formula & symmetry & system & method & result \\
\hline
TaFeCo & Imma & (013) surface & r2SCAN meta-GGA & surface energy 2.8 J/m2 \\
Ir3Sb3Te8 & Cmcm & (010) surface & BEEF-vdW, on RPBE's structures & adsorption energy of CO by BEEF-vdW -0.05 eV; adsorption energy of COOH by BEEF-vdW 0.26 eV; adsorption energy of CO less that of COOH by BEEF-vdW -0.31 eV \\
F1 Li1 Mg1 O1 & P-6m2, No. 187 & - & r2SCAN meta-GGA & energy of formation -3.0 eV/atom \\
Ca3 Li1 Mg3 S7 Se1 Y1 & Pm, No. 6 & - & r2SCAN meta-GGA & electronic permittivity by r2SCAN 4.38 \\